We ran PBEsol on CdSnAs2 (P-4m2) (+2.4% biaxial strain in the (001) plane) and found that its energy relative to the unstrained cell is 5.974 meV/atom and its mean in-plane stress, positive in tension is 1.407 GPa.

We ran LDA on CoNi7 (Fm-3m) and found that its spin polarisation near the Fermi level is -79.00 % and its largest spin moment on one atom is 1.558 μB.